DFT results

We ran PBEsol on rescaled r2SCAN geometries on TiN (space group Fm-3m) (remark: not checked against measurements) and found that its bulk Sharvin conductance per unit area in the [100] direction at room temperature is 1.13 ×10¹⁵ S/m².

When the initial uptake of tricarbonyl(2,3-dimethylbutadiene)ruthenium with no inhibitor on Ru(0001), with a quarter layer of O in hcp hollows (2×2) versus methylated amorphous SiO2 (a model of SiOCH), with 2.8 Si-CH3 and 1.4 OH per nm² (precursor at 10 Pa) is calculated with transition-state theory on r2SCAN+rVV10 (no better than guessing on published processes) (remark: this method missed its lab check on sticking probabilities; first steps on ideal surfaces, not a film's selectivity; one patch of a glass that a learned potential made; the slab may have a lower form; this approach missed its lab check on selectivity; uptake on O-covered Ru may be too high; uptake on SiOCH may be too low), the log10 of the uptake rate on O-covered Ru over that on SiOCH (150 °C) is 13.3.

When substitutional aluminum at the Hf site in the 180° polarization domain wall lying on (110) in Pca2_1 Hf0.5Zr0.5O2 (with the tetragonal pattern reversed and the polar layers in register, cations ordered in planes that alternate along c, charge -1, defect at (0.5, 0.5, 0) of the non-polar parent's cell, one defect per 74 Å² of wall, wall moving with oxygen crossing the cation plane) is calculated with r2SCAN on r2SCAN+rVV10 geometries (remark: not checked against measurements; depends on the cell's width; uncorrected for its images' field, which can attract the wall), the domain-wall step barrier through the defect, easier direction is 0.280 eV, the barrier to the wall stepping through the defect in the less favorable direction is 0.539 eV, the largest overall uphill energy for the domain wall to get past the defect, easier of the two directions is 0.517 eV and the overall DW propagation barrier across the defect site (harder direction) is 0.644 eV.

We ran DFT-r2SCAN on S on Si sites at the (211) twin boundary in C11b WSi2 (substituting for Si 3.4 Å from the boundary plane, one solute atom per 0.85 nm²) (remark: not checked against measurements) and found that its solute segregation energy, referenced to a substitutional site in bulk WSi2 (negative values favour segregation) is -0.29 eV.

We ran r2SCAN+rVV10//rev-vdW-DF2 on the reaction Ru(CH2CHCHCH2)(PhEt)* → Ru(CH2CHCHCH2)* + PhEt* on Ru(0001) precovered with 0.6 PhEt per nm² (1.59 nm² cell, PhEt: ethylbenzene) (remark: the same calculation in rev-vdW-DF2 missed its lab check on clean surfaces' barriers; the clean surface was searched harder than the layer) and found that its change in apparent activation energy relative to the clean surface, both measured from the gas phase is 0.77 eV.

We ran r2SCAN-D4//PBE0-D3(BJ) on the gas-phase reaction Si(OMe)3(StBu) → Si(OMe)3(SH) + Me2C=CH2 (remark: not checked against measurements) and found that its enthalpy of activation, ΔH‡, at T = 298 K for one step is 178.0 kJ mol⁻¹.

When antipolar orthorhombic (Pbca) Hf0.5Zr0.5O2 with Y on 12.5% of the cation sites, Ti on 6.25% of the cation sites and compensating vacancies on 3.12% of the O sites (stress-free, one quasi-random Hf13Zr13Y4Ti2O62 cell) is calculated with DFT (LDA) (remark: not checked against measurements), the smallest of the three pseudocubic lattice parameters is 5.004 Å, the intermediate-length cell edge in the pseudocubic setting is 5.060 Å and the longest pseudocubic axis is 5.191 Å.

We ran r2SCAN-D4//PBE0-D3(BJ) on the gas-phase reaction InHF2 → InHF + F (remark: not checked against measurements) and found that its ΔH_diss(298 K) of the bond is 459.0 kJ mol⁻¹.

We ran r2SCAN+rVV10 on CF2 adsorbed on α-cristobalite SiO2(101) with 4.9 F per nm² (coverage 0.61 per nm², intact) (remark: at best metastable, as a reacted form is lower in r2SCAN+rVV10) and found that its Bader charge on the adsorbate (net, positive for electron loss) is 0.02 e and its ΔE_vac on adsorption is -0.14 eV.

When initially bare anatase TiO2(101), after adsorbing 2.6 HF per nm² (1.16 nm² cell) is calculated with r2SCAN+rVV10, the q_F from Bader charge analysis, averaged over added F with 1 Ti in the first coordination shell is -0.64 e and the average F–Ti bond length of added F bonded to 1 Ti is 1.791 Å.

We ran rev-vdW-DF2 on the reaction Mo((CH3)3CN)2(C2H4)Cl* → Mo((CH3)3CN)2Cl* + C2H4* on Mo(110) (remark: this method missed its lab check) and found that its activation energy from the adsorbed reactant is 0.21 eV.

We ran DFT-HSE06 on a native Si interstitial paired with substitutional Ge in silicon-I (charge +1, spin 1/2, about Cs symmetry, nucleus: Ge with 4 Si at 2.39 to 2.43 Å, part of the defect, 3.09 Å from the atom with the most spin) (remark: this charge is never the stable one) and found that its net spin within the atom's Voronoi cell is 0.016 electrons, its net s-electron spin within the atom's projector augmented-wave sphere is 0.003 electrons, its spin-up minus spin-down p occupation in the atom's PAW sphere is 0.003 electrons and its d-orbital spin population in the atom's PAW sphere is 0.002 electrons.

When adsorbed SiH2Cl2 on β-Si3N4(0001) with surface densities of 6.0 nm⁻² NH2 and 6.0 nm⁻² NH (coverage 0.67 per nm², intact) is calculated with r2SCAN+rVV10, the energy cost of deforming the surface to its adsorbed geometry is 0.05 eV, the molecular deformation energy on adsorption is 0.05 eV, the ΔE_int of the deformed adsorbate and slab is -0.67 eV, the E_ads,nl (nonlocal dispersion part of the adsorption energy) is -0.31 eV, the change in zero-point energy upon adsorption is 0.04 eV and the highest harmonic wavenumber of the adsorbate is 2387 cm-1.

When Nb-doped 2H-WS2 (P63/mmc) with 4.17% of W sites substituted (7.7×10²⁰ cm⁻³) (bulk layered crystal, periodic array of neutral dopants, at the undoped r2SCAN+rVV10 lattice, no spin-orbit coupling) is calculated with HSE06 on r2SCAN+rVV10 geometries (remark: not checked against measurements), the rigid-band E_V − E_F of the undoped host at the same hole density is 0.454 eV and the rigid-band density of states at the Fermi level of the undoped host at the same hole concentration is 2.9e+21 per eV per cm³.

We ran r2SCAN-D4//ωB97X-D3(BJ) on the gas-phase dissociative ionization e⁻ + tBuCl → CH3CClCH3 + CH3⁺ + 2 e⁻ (parent molecule: tert-butyl chloride) and found that its E_th (thermochemical, 0 K) is 13.40 eV.

We ran RPBE//r2SCAN+rVV10 on the reaction NH3(g) → N(surface) + 3/2 H2(g) on clean Al(110) surface after uptake of 13.3 N atoms/nm² (0.90 nm² cell) (remark: r2SCAN+rVV10 missed its lab check; a rebuilt layer, which a real surface needn't reach) and found that its integral reaction energy at this coverage, averaged from zero coverage is -0.82 eV.